| Formula | Space group | System | Method | Remark | Hole eff. mass (directional harmonic avg.) [m0] | observed |
|---|---|---|---|---|---|---|
| K2ClBr | P4/mmm | at 4.5 GPa | PBE+D3 | - | 1.157 | - |
| ordered Sn₀.₅Ge₀.₅N | Ima2 | +1.5% biaxial strain in the (001) plane | r²SCAN | - | 0.546 | - |
| MnBr₂ | C2/m | +1.6% biaxial strain in the (001) plane | MS2 | doubtful | 1.461 | - |
| ordered In₁.₅Al₀.₅O₃ | R3̄ | R3 order with 12% unlike pairs | PBE | doubtful | 4.034 | - |
| β-NaS | - | at 4 GPa | optB88-vdW | doubtful | 0.895 | - |
| CdVBiO₆ | P1̄ | - | PBE+U | - | 1.447 | - |
| K₂BaGeO₄ | I4̄ | at 3 GPa | WC | - | 2.391 | - |
| Ca₂BiNbO₆ | Amm2 | - | r²SCAN | doubtful | 1.674 | - |
| CdAs₂ | Pna2₁ | - | PBE | doubtful | 0.594 | CdAs2 (tetragonal, I4122): hole mass = 0.094 m_e (single crystal, longitudinal, cyclotron resonance) |
| ordered Ge₀.₅Si₀.₅O₂ | P321 | at 9 GPa | BLYP | - | 1.843 | - |
| ordered SnSe₁.₂₅S₀.₇₅ | Cm | -1% biaxial strain in the (010) plane | LAK | doubtful | 0.731 | - |
| ordered Sn₀.₅Si₀.₅S₂ | C2 | - | PBEsol+D3 | doubtful: it relaxed to a cell whose proportions differ from the given one's by over 8% | 1.216 | - |
| GaNbC₂ | P6₃mc | - | r²SCAN | - | 0.712 | - |
| ordered Hf₀.₇₅Zr₀.₂₅O₂ | P4̄3m | - | r²SCAN | - | 1.259 | - |
| MoSSe | P6̄m2 | - | PBE+rVV10L | - | 0.904 | - |
| ordered In₀.₅Ga₀.₅S₀.₅Se₀.₅ | P3m1 | - | GLLB-SC | - | 0.333 | - |